- bare (110)-oriented tungsten surface, surface W atom (bonded to 10 W, and to Hf of the adsorbate; 0.2 Å below the adsorbate-free surface's top heavy atom) beside intact adsorbed HfBr4, at a coverage of 0.88/nm²: r2SCAN ΔSCF on r2SCAN+rVV10 geometries (remark: its lab check passed, but had no case like this; at best metastable, as a reacted form is lower) W 4f7/2 binding energy (referenced to the Fermi level, calibrated to one measured line) 30.53 eV, W 4f7/2 core-level shift with respect to the substrate line -0.86 eV, initial-state component of the W 4f7/2 binding energy shift with respect to the substrate line -0.83 eV, screening component of the substrate-referenced tungsten 4f7/2 binding-energy shift -0.03 eV